Simulation summary

Bi3O4Br (P4/mmm) by mTASK → photon energy at which the absorption coefficient reaches 10 μm⁻¹ 4.405 eV, power reflection coefficient at 589 nm 15.10 %, index of refraction n for 589 nm light 2.271, 589 nm extinction coefficient 0.000, index of refraction n for 193 nm light 2.541, 193 nm extinction coefficient 1.210